Calculated properties

HSE predicts that a (10-10)-oriented Ca2PdAl3 surface [P63/mmc] (9.7 Å thin film) has a density of states within about 0.2 eV of the Fermi energy of 0.380 states/eV per atom. AM05 gives a (10-10)-oriented LuCuIn surface [P-62m] (6.3 Å thin film) a density of states within about 0.2 eV of the Fermi energy of 0.833 states/eV per atom. r²SCAN gives a (10-10)-oriented Ti6SnSb2 surface [P-62m] (18.6 Å thin film) a density of states within about 0.2 eV of the Fermi energy of 0.861 states/eV per atom. HSEsol gives a (110) slab of MnFe2PdNi2 (ca. 7 Å thick, in the ordered crystal's own setting, outermost Mn sites occupied by Pt) a density of states within about 0.2 eV of the Fermi energy of 0.322 states/eV per atom, a spin polarisation near the Fermi level of -42.09 % and a maximum local spin moment of 3.947 μ_B. r²SCAN gives a (1 0 0)-oriented Rh6CoPt2 surface [C2/m] (10.8 Å thin film) a density of states within about 0.2 eV of the Fermi energy of 1.249 states/eV per atom, a spin polarisation near the Fermi level of -2.63 % and a maximum local spin moment of 2.340 μ_B. HSE12s predicts that a (1 1 0)-oriented MgLa2Al surface [Fm-3m] (5.4 Å thin film) has a density of states within about 0.2 eV of the Fermi energy of 1.361 states/eV per atom. rMS-RPBEl predicts that Zr4GeC2S [P-6m2] has a density of states within about 0.2 eV of the Fermi energy of 0.353 states/eV per atom. HSE predicts that a (0 0 1)-oriented HfB12 surface [Fm-3m] (7.3 Å thin film) has a density of states within about 0.2 eV of the Fermi energy of 0.169 states/eV per atom.